Calculated properties

Calculations on orthorhombic Ca4Au4AsP3 in Imm2, No. 44 with r²SCAN (remark: doubtful) yield an E_mix (ref. CaAuAs and CaAuP, both P63mc) of 1.891 meV/atom.